DFT results

1. Ca2MnV2O8 (space group C2/m, no. 12): DFT-PBEsol energy of mixing ΔE_mix (reference states: Ca2V3O8 and Ca2Mn3O8, both in space group C2/m) -16.81 meV per atom, νH 0.321, polycrystalline P-wave velocity 7.259 km s⁻¹, speed of sound (shear waves, polycrystal) 3.730 km s⁻¹, Debye temperature from elastic wave velocities 551.0 K